crystal	space group	method	computed Eg [eV]	measured
GdY2Sc3O6(O2)3	Cm	r2SCAN	4.0	-
Mg3Ga2Te4O18	R32	HSE06	3.9	-
lead bismuth scandium oxide PbBiScO6	P42nm	r2SCAN+rVV10	0.8	-
SiO2	P212121	HSE06	7.5	SiO2 (phase not stated): band gap 9.0 eV (indirect)